Simulation summary

Task: estimate the SCAN result for Ba2FeSbO6 (space group Fm-3m) (remark: not the ground state; doubtful: it includes the strain energy of another functional's geometry).
Answer: formation energy -2.42 eV per atom

Task: estimate the DFT-PBEsol result for Sn7SSe5Te (space group R3m).
Answer: formation energy -0.43 eV per atom

Task: estimate the DFT-HSE06 result for BaPdCuAl (space group R3m).
Answer: formation energy -0.48 eV per atom

Q: What does DFT-PBEsol give for CsNiH (space group Cmcm)?
A: The formation energy is 0.07 eV per atom.

Task: estimate the PET-MAD-S 1.6 (machine-learned potential) result for Ba4Zn2Sb3P (space group Cm).
Answer: formation energy -1.10 eV per atom

Q: What does DFT-r2SCAN give for LaNi3Zn2 (space group Cmmm)?
A: The formation energy is -0.33 eV per atom.

Q: What does SevenNet-0 (machine-learned potential) give for ZrTiN2O (space group C2/m)?
A: The formation energy is -1.99 eV per atom.

Task: estimate the DFT-HSE06 result for chalcopyrite CuGaS2 (space group I-42d) (remark: doubtful: it includes the strain energy of another functional's geometry).
Answer: formation energy -0.72 eV per atom

Q: What does SCAN+rVV10 give for Li2BaTe2 (space group I4/mmm)?
A: The formation energy is -1.48 eV per atom.

Task: estimate the DFT-HSE06 result for CaScCu2Ga2 (space group P-3m1).
Answer: formation energy -0.48 eV per atom

Task: estimate the DFT-PBEsol result for MgCdZn4O6 (space group Pmm2).
Answer: formation energy -1.57 eV per atom

Q: What does MS1 give for Rb3KH4 (space group Pm-3m)?
A: The formation energy is -0.27 eV per atom.

Q: What does SevenNet-0 (machine-learned potential) give for CsTcF6 (space group Fm-3m)?
A: The formation energy is -2.35 eV per atom.

Task: estimate the vdW-DF-cx result for P2O2S (space group P-3m1).
Answer: formation energy -0.65 eV per atom

Task: estimate the LAK result for ScTiCu4SiAl (space group P4/mmm).
Answer: formation energy -0.27 eV per atom

Task: estimate the PET-OMAD-S (machine-learned potential) result for Zr2MoPt (space group Fm-3m).
Answer: formation energy -0.54 eV per atom